HSE06 gives Sr6La2Al5Ta3O24 (R-3m) a calculated band gap of 5.05 eV.

r2SCAN gives orthorhombic Ga5Pd3Y2 (Ibam, No. 72) an interband ε2 (0.5 eV) of 70, an interband ε2 (0.75 eV) of 64, an interband ε2 (1 eV) of 42, an interband ε2 (1.25 eV) of 27, an interband ε2 (1.5 eV) of 22 and an interband ε2 (2 eV) of 14.

r2SCAN predicts that monoclinic ordered AgSe0.5S1.5 (Cc, No. 9) has an electron density of states mass of 0.86 m_e, an effective density of conduction states at 300 K of 2e+19 per cm³, a distance to the next conduction band of 0.18 eV, a hole mass of 1.7 m_e, a hole density of states mass of 1.7 m_e and an effective density of valence states at 300 K of 5.5e+19 per cm³.

r2SCAN predicts that monoclinic KH2PO2 (C2/c, No. 15) has an electrons per atom (filled shells, O 2p) of 5.1 and a band centre from the valence band top (filled shells, O 2p) of -1.84 eV.

r2SCAN gives monoclinic Ru2MgLa6 (C2/m, No. 12) (remark: metallic, and in good metals electrons carry most of the heat) a bulk over shear modulus of 2.07, a longitudinal sound speed of 2.97 km/s, a transverse sound speed of 1.61 km/s, a mean sound speed of 1.80 km/s, a Debye temperature of 173 K and a minimum lattice thermal conductivity of 0.36 W/(m K).

r2SCAN predicts that Rh2CuZn (Cm) has a unscreened plasma energy of free electrons of 4.16 eV, a least unscreened plasma energy over polarisations of 3.65 eV, a plasmonic quality −ε1/ε2 at 633 nm of 0.10, a sunlight absorbed by an opaque piece of 34 %, a daylight through a 10 nm film of 16 % and a width of hyperbolic range of 0.00 eV.

r2SCAN gives orthorhombic GaPdAu2 (Fmmm, No. 69) a states at the Fermi level per eV per atom of its element (Au 5d) of 0.097, a states at the Fermi level per eV per atom of its element (Pd 4d) of 0.29, a states at the Fermi level per eV per atom of its element (Ga 4s) of 0.091 and a states at the Fermi level per eV per atom of its element (Ga 4p) of 0.34.

r²SCAN+rVV10 gives orthorhombic Ba3P4 (Fdd2, No. 43) a calculated band gap of 0.65 eV.

r2SCAN predicts that trigonal RuMn8Nb3 (P3m1, No. 156) has a volume of 14.3 Å³/atom.

r²SCAN+rVV10 predicts that tetragonal URb2S4 (I4/mmm, No. 139) has a hole mass (in the ab plane) of 1.1 m_e and a hole mass (along c) of 1.3 m_e.

r²SCAN+rVV10 gives trigonal SnYTlBr6 (P-31c, No. 163) a formation energy of -1.42 eV/atom.

r²SCAN shifted to the HSE06 gap+SOC predicts that hexagonal BiNa4K2Sb (P-6m2, No. 187) has a refractive index at 589 nm (across c) of 3.07 and a refractive index at 589 nm (along c) of 3.60.